First-principles data

* low-temperature monoclinic BaBiO₃ (P2₁/c), under biaxial strain of +3% in the (001) plane: PBEsol density of states within about 0.4 eV of the Fermi level 0.096 states/eV per atom, energy relative to the unstrained cell 19.08 meV/atom, mean in-plane stress, positive in tension 6.219 GPa
* AlFe₂Ti (P4/mmm): vdW-DF2 density of states within about 0.2 eV of the Fermi level 1.272 states/eV per atom, mean Fermi velocity 1.855 10⁵ m/s, spin polarisation near the Fermi level -28.02 %, largest spin moment on one atom 0.191 μB
* AlErO₈P₂ (I4̄m2): PBEsol largest spin moment on one atom 2.881 μB
* CaPdPO6 (P312), -2.4% biaxial strain in the (0001) plane: PBEsol volume 11.1 Å³/atom